Calculated properties

Crystal & Case & Functional & Remark & Result \\
\hline
BH$_{3}$ adsorbed on the α-cristobalite SiO$_{2}$ (101) surface with 2.4 OSiMe3 nm⁻² and 2.4 OH nm⁻² & adsorbed without dissociation, 0.61/nm² & rev-vdW-DF2//r2SCAN+rVV10 & not checked against measurements; distant slab atoms move, so it may depend on the cell's size; one of several forms of this termination; at best metastable, as a reacted form is lower in r2SCAN+rVV10 & adsorption energy E$_{ads}$, with ½ E(B$_{2}$H$_{6}$) as the adsorbate reference 0.24 eV \\
P/NiSi(111) (Ni–Si-terminated surface) & axes b < a < c, 1.3 P atoms/nm², most stable site & RPBE on rescaled rev-vdW-DF2 geometries & the same calculation in rev-vdW-DF2 missed its lab check on pure metals & binding energy of P to the surface with respect to gaseous PH$_{3}$ minus 3/2 H$_{2}$ (negative when exothermic) -0.90 eV \\
one H$_{2}$O molecule on free-standing single-layer graphene with one O-substituted nanopore (six C atoms of one ring removed, 6 edge C → O) & - & HSE06-D3(BJ) on r2SCAN+rVV10 geometries & r2SCAN+rVV10 missed its lab check on the few such cases measured & ΔE$_{ads}$ in the physisorption well (negative when bound) -0.270 eV \\
BH3 adsorbed on bare α-Al2O3(0001) & coverage 0.73 per nm², intact & rev-vdW-DF2//r2SCAN+rVV10 & not checked against measurements & adsorption energy E$_{ads}$, with ½ E(B$_{2}$H$_{6}$) as the adsorbate reference -0.83 eV \\
H-passivated GaN(000$\bar{1}$) & reaction GaCl(g) → GaCl* (adsorption of a growth species), three out of four top-layer atoms carry H, 1.05 nm² simulation cell & HSE06-D3(BJ)//r2SCAN+rVV10 & not checked against measurements & energy change on adsorption ΔE -1.68 eV \\